DFT results

compound; symmetry; functional; maximum ρλ over the transport axes [×10⁻¹⁶ Ω m²]
Bi2 Sb1 Sr1; P4/mmm, no. 123; r²SCAN+rVV10; 13.0